Calculated properties

When cubic MgO₆SrTi₂ (Fm-3m) is calculated with DFT (r2SCAN) (remark: doubtful: the cell and its end members may not have kept one structure), the E_mix (ref. SrTiO₃ and MgTiO₃, both Pm-3m) is 8.157 meV/atom.